[r2SCAN on r2SCAN+rVV10 geometries] hydrogenated amorphous silicon nitride (SiN:H) with 20% H (modelled as Si44N62H26), reaction Si-H + NH3 → Si-NH2 + H2 of one molecule with one Si-H bond, at one 1.48 Å bond picked as typical, with the attacked Si bonded to H at 1.48, N at 1.71, N at 1.75 and N at 1.75 Å, and the leaving H to 1 Si (remark: barely checked against measurements; the glass is a bond-switching model; probably about 0.2 eV too low, to judge by coupled cluster on molecules; the highest of 2 saddles): energy of the activated complex relative to the free gas and the bare glass = 2.17 eV, activation energy relative to the molecule's lowest-energy state next to the bond = 2.00 eV
[r2SCAN+rVV10] amorphous HfO2 with 6.7×10¹⁴ OH/cm², reaction O-H* + HfCp2Me2 → O-Hf(C5H5)Me2* + CpH (HfCp2Me2 = bis(cyclopentadienyl)dimethylhafnium) at a full inhibitor layer of aniline (bound by aniline + OH* → C6H6N* + H2O; 4.2 per nm²), 1.19 nm² periodic slab model (remark: not checked against measurements; from a constrained structure, not a true saddle; one patch of a glass that a learned potential made): E_TS relative to the separated reactants = 5.37 eV, ΔE‡ (from the adsorbed state) = 6.04 eV, ΔE‡ shift of the TS level by the inhibitor (inhibited − uninhibited, best site on each) = 5.40 eV
[HSE06-D3(BJ)//r2SCAN+rVV10] non-crystalline Si3N4 with 4.3 surface NH2 and 4.3 surface NH per square nanometer, reaction RuO4 → RuO4* (in which the surface's Si-N bond parts) at a full inhibitor layer of octylphosphonic acid (bound by OctPO3H2 + NH2* → PC8H18O3* + NH3; 4.3 per nm²), 1.16 nm² periodic slab model (remark: not checked against measurements; from a constrained structure, not a true saddle; its edge-sharing tetrahedra may be unusually reactive; one patch of a glass that a learned potential made; the slab has a lower form): E_TS relative to the separated reactants = 4.76 eV, ΔE‡ (from the adsorbed state) = 5.15 eV, ΔE‡ shift of the TS level by the inhibitor (inhibited − uninhibited, best site on each) = 4.21 eV
[r2SCAN+rVV10] bare W(110), reaction [S]* + Hf(OtBu)4 → OtBu* + [S]Hf(OtBu)3* (Hf(OtBu)4 = tetrakis(tert-butoxo)hafnium) at a full inhibitor layer of butanethiol (bound by BuSH → C4H9* + S* + ½ H2; 2.7 per nm²), less one molecule per cell,, 1.48 nm² cell (remark: not checked against measurements; from a constrained structure, not a true saddle): E_TS relative to the separated reactants = 0.00 eV, ΔE‡ (from the adsorbed state) = 1.25 eV
[r2SCAN+rVV10] amorphous SiO2 with 4.1 OH per nm², reaction O-H* + Ir(acac)3 → O-Ir(acac)2* + Hacac (Ir(acac)3 = tris(acetylacetonato)iridium) at a full inhibitor layer of (dimethylamino)trimethylsilane (bound by SiMe3(NMe2) + H* → SiC3H9* + C2H7N; 2.8 per nm²), less one molecule per cell,, 1.45 nm² cell (remark: not checked against measurements; from a constrained structure, not a true saddle; one patch of a glass that a learned potential made; the slab has a lower form; the top may be a constrained point on the way into the layer): E_TS relative to the separated reactants = 1.13 eV
[optB88-vdW//r2SCAN+rVV10] clean Ru(0001), reaction Hf(NMe2)4 → C8H23HfN4* + H* (by C-H scission; Hf(NMe2)4 = tetrakis(dimethylamido)hafnium) at a full inhibitor layer of C6H6 (bound by C6H6 → C6H6*; 2.5 per nm²), 1.57 nm² periodic slab model (remark: not checked against measurements; includes a rearrangement of the surface; the inhibitors move aside, over an unknown barrier): E_TS relative to the separated reactants = 0.59 eV, ΔE‡ (from the adsorbed state) = 1.54 eV, ΔE‡ shift of the TS level by the inhibitor (inhibited − uninhibited, best site on each) = 3.31 eV, adsorbed-product state energy with respect to the isolated reactants = -0.22 eV
[PBE0-D3(BJ) on r2SCAN+rVV10 geometries] amorphous SiO2 with one OH group to six Si (modelled as Si36O75H6), reaction Si-O + HF → Si-F + H-O of one molecule with one Si-O bond, at one 1.62 Å bond picked as typical, with the attacked Si bonded to 4 O, and the leaving O to 2 Si at an angle of 142° to the bond (remark: barely checked against measurements; the glass is a bond-switching model; probably about 0.2 eV too low, to judge by coupled cluster on molecules): energy of the activated complex relative to the free gas and the bare glass = 0.94 eV, activation energy relative to the molecule's lowest-energy state next to the bond = 1.44 eV
[HSE06-D3(BJ)//r2SCAN+rVV10] Cu2O(100) with a bridging OH density of 5.6 nm⁻², as a model of the native oxide on Cu, reaction Ru(tmm)(CO)3 → Ru(tmm)(CO)2* + CO (Ru(tmm)(CO)3 = tricarbonyl(trimethylenemethane)ruthenium) at a full inhibitor layer of acetic acid (bound by AcOH + OH* → C2H3O2* + H2O; 5.6 per nm²), less one molecule per cell,, 1.43 nm² periodic slab model (remark: not checked against measurements): E_TS relative to the separated reactants = 2.17 eV, ΔE‡ (from the adsorbed state) = 2.88 eV, ΔE‡ shift of the TS level by the inhibitor (inhibited − uninhibited, best site on each) = 1.14 eV, adsorbed-product state energy with respect to the isolated reactants = 2.08 eV, reaction energy to the fully separated products, referenced to the separated reactants = 1.70 eV
[r2SCAN+rVV10] clean Pt(111), reaction [C6H7N]* + Ru(tmm)(CO)3 → [C6H7N]Ru(tmm)(CO)2* + CO (Ru(tmm)(CO)3 = tricarbonyl(trimethylenemethane)ruthenium) at a full inhibitor layer of aniline (bound by aniline → aniline*; 1.8 per nm²), 1.67 nm² periodic slab model (remark: not checked against measurements; a spectator ligand has slipped on or left its metal; an unconfirmed saddle): E_TS relative to the separated reactants = -0.40 eV, ΔE‡ (from the adsorbed state) = 0.36 eV
[r2SCAN+rVV10] hydroxylated m-ZrO2(-111) with 4.5 bridging OH/nm², reaction [C4H12NSi]* + Ru(EtCp)2 → EtCp* + [C4H12NSi]Ru(EtCp)* (Ru(EtCp)2 = bis(ethylcyclopentadienyl)ruthenium) at a full inhibitor layer of bis(dimethylamino)dimethylsilane (bound by SiMe2(NMe2)2 + H* → SiC4H12N* + C2H7N; 2.3 per nm²), 1.33 nm² periodic slab model (remark: not checked against measurements; from a constrained structure, not a true saddle; the reference layer relaxed to a lower form): E_TS relative to the separated reactants = 5.12 eV, ΔE‡ (from the adsorbed state) = 5.71 eV
[optB88-vdW//r2SCAN+rVV10] clean Mo(110), reaction AcOH → C2H3O2* + H* (by C-H scission; AcOH = acetic acid), 1.12 nm² periodic slab model (remark: r2SCAN+rVV10 missed its lab check on barriers): E_TS relative to the separated reactants = -0.94 eV
[rev-vdW-DF2//r2SCAN+rVV10] wurtzite-type CoO(0001) surface with a bridging OH coverage of 5.7 nm⁻² (model of the native oxide of Co), reaction O-H* + Ru(tmm)(CO)3 → O-Ru(CO)3(tmm·H)* (Ru(tmm)(CO)3 = tricarbonyl(trimethylenemethane)ruthenium) at a full inhibitor layer of acetylacetone (enol) (bound by Hacac + OH* → C5H7O2* + H2O; 2.8 per nm²), 1.40 nm² periodic slab model (remark: not checked against measurements; from a constrained structure, not a true saddle; other bonds change too; this method nearly closes the oxide's gap): E_TS relative to the separated reactants = 2.07 eV, ΔE‡ (from the adsorbed state) = 2.58 eV, ΔE‡ shift of the TS level by the inhibitor (inhibited − uninhibited, best site on each) = 1.62 eV
[optB88-vdW//r2SCAN+rVV10] amorphous Al2O3 with 7.2×10¹⁴ OH/cm², reaction Mo(CO)6 → Mo(CO)5* + CO at a full inhibitor layer of (dimethylamino)trimethylsilane (bound by SiMe3(NMe2) + H* → SiC3H9* + C2H7N; 2.7 per nm²), 1.11 nm² periodic slab model (remark: not checked against measurements; from a constrained structure, not a true saddle; one patch of a glass that a learned potential made; the slab has a lower form): E_TS relative to the separated reactants = 1.31 eV, ΔE‡ (from the adsorbed state) = 2.14 eV
[rev-vdW-DF2//r2SCAN+rVV10] bare Cu(111), reaction [C4H4N]* + HfCp(NMe2)3 → NMe2* + [C4H4N]Hf(C5H5)(NMe2)2* (HfCp(NMe2)3 = (cyclopentadienyl)tris(dimethylamido)hafnium) at a full inhibitor layer of pyrrole (bound by pyrrole → C4H4N* + ½ H2; 4.0 per nm²), 1.48 nm² cell (remark: not checked against measurements; from a constrained structure, not a true saddle): E_TS relative to the separated reactants = 0.93 eV, ΔE‡ (from the adsorbed state) = 1.76 eV
[ωB97M-V//r2SCAN+rVV10] amorphous TiO2 with 4.1×10¹⁴ OH/cm², reaction O-H* + MoO2Cl2 → O-MoO2Cl* + HCl at a full inhibitor layer of acetylacetone (enol) (bound by Hacac + OH* → C5H7O2* + H2O; 2.0 per nm²), less one molecule per cell,, 1.46 nm² periodic slab model (remark: not checked against measurements; from a constrained structure, not a true saddle; one patch of a glass that a learned potential made): E_TS relative to the separated reactants = -0.40 eV, ΔE‡ (from the adsorbed state) = 0.68 eV, ΔE‡ shift of the TS level by the inhibitor (inhibited − uninhibited, best site on each) = 0.38 eV
[rev-vdW-DF2 on r2SCAN+rVV10 geometries] glassy Ta2O5, reaction Ta-O + H2 → Ta-H + H-O of one molecule with one Ta-O bond, local geometry of one site picked for low-energy transition and final states: 1.98 Å bond from the attacked Ta (5 O ligands) to the leaving O (bound to 2 Ta, 105° apart) (remark: barely checked against measurements; a learned potential made the glass; other bonds change too; probably about 0.2 eV too low, to judge by coupled cluster on molecules; the search is unsure in glasses with a metal; reducing the cations instead may be far more favourable; the attacked bond doesn't fully break): energy of the activated complex relative to the free gas and the bare glass = 0.71 eV, activation energy relative to the molecule's lowest-energy state next to the bond = 0.70 eV
[r2SCAN+rVV10] amorphous WO3 with 4.1 OH per nm² (a model of tungsten's native oxide), reaction O-[C3H9Si]* + Ru(EtCp)2 → O-Ru(EtCp)* + [C3H9Si]EtCp (Ru(EtCp)2 = bis(ethylcyclopentadienyl)ruthenium) at a full inhibitor layer of (dimethylamino)trimethylsilane (bound by SiMe3(NMe2) + H* → SiC3H9* + C2H7N; 2.7 per nm²), less one molecule per cell,, 1.46 nm² cell (remark: not checked against measurements; from a constrained structure, not a true saddle; one patch of a glass that a learned potential made): E_TS relative to the separated reactants = 4.89 eV, ΔE‡ (from the adsorbed state) = 5.79 eV
[r2SCAN+rVV10] Si27C18O45H54 supercell representing low-k OSG (SiCOH) with 2 terminal methyls per 3 Si, reaction Si-CH3 + H2O → Si-OH + CH4 of one molecule with one Si-CH3 bond, one bond selected for low E_TS, r = 1.83 Å, θ(Si–C–X) = 111°/111°/111°, nearest neighbors of attacked Si: 3 O and 1 C, of leaving C: 3 H and 1 Si (remark: barely checked against measurements; the glass is a bond-switching model; probably about 0.2 eV too low, to judge by coupled cluster on molecules): energy of the activated complex relative to the free gas and the bare glass = 1.53 eV, activation energy relative to the molecule's lowest-energy state next to the bond = 1.95 eV
[r2SCAN+rVV10] TiN(111) surface with 1 ML of NH at the lattice positions of the next N layer, reaction N-H* + RuO4 → N* and (RuO4·H)*, 0.93 nm² periodic slab model (remark: this method missed its lab check on barriers): E_TS relative to the separated reactants = -2.32 eV
[PBE0-D3(BJ) on r2SCAN+rVV10 geometries] amorphous Si36N22C28H54 (SiCN:H, [H] = 39 at.%), reaction Si-H + CH3OH → Si-OCH3 + H2 of one molecule with one Si-H bond, a single 1.49 Å bond taken as typical, Si under attack has 2 Si–H and 2 Si–C bonds, leaving H is bonded to 1 Si (remark: barely checked against measurements; the glass is a bond-switching model; probably about 0.2 eV too low, to judge by coupled cluster on molecules): energy of the activated complex relative to the free gas and the bare glass = 1.41 eV, activation energy relative to the molecule's lowest-energy state next to the bond = 1.94 eV
[rev-vdW-DF2 on r2SCAN+rVV10 geometries] glassy Na2Si2O5, reaction Na-O + H2O → Na-OH + H-O of one molecule with one Na-O bond, at one typical 2.23 Å bond of the attacked NaO5 unit, leaving-group O attached to 1 Si and 3 Na, its other bonds at 97°, 97° and 134° to this one (remark: barely checked against measurements; a learned potential made the glass; other bonds change too; probably about 0.2 eV too low, to judge by coupled cluster on molecules; the search is unsure in glasses with a metal; the attacked bond doesn't fully break): energy of the activated complex relative to the free gas and the bare glass = 0.82 eV
[rev-vdW-DF2 on r2SCAN+rVV10 geometries] a-Si:H with 10 at.% H (H12Si108 model), reaction Si-Si + H2O → Si-OH + H-Si of one molecule with one Si-Si bond, 3 typical bonds, averaged (remark: barely checked against measurements; a learned potential made the glass; some cells of the glass have a lower form; probably about 0.2 eV too low, to judge by coupled cluster on molecules; many such bonds gave no path; at some sites a higher saddle may lie on the way): energy of the activated complex relative to the free gas and the bare glass = 2.07 eV
[PBE0-D3(BJ) on r2SCAN+rVV10 geometries] glassy SrTiO3, reaction Ti-O + H2O → Ti-OH + H-O of one molecule with one Ti-O bond, Ti–O scission at a site chosen as representative, 1.87 Å bond, target Ti bound to 4 O, leaving-group O shared by 2 Ti and 2 Sr at 89°, 91° and 136° to the cleaved bond (remark: barely checked against measurements; a learned potential made the glass; other bonds change too; probably about 0.2 eV too low, to judge by coupled cluster on molecules; the search is unsure in glasses with a metal; leaves out any barrier to the bond's final parting; a higher saddle may lie on the way): energy of the activated complex relative to the free gas and the bare glass = 0.55 eV
[HSE06-D3(BJ)//r2SCAN+rVV10 with a ωB97M-V cluster correction] Ge(100)-(2×1) with H-Ge-Ge-H surface dimers (one H per dimer atom), reaction GeH4 → GeH3* + H*, 1.28 nm² periodic slab model (remark: r2SCAN+rVV10 missed its lab check on barriers): E_TS relative to the separated reactants = 1.78 eV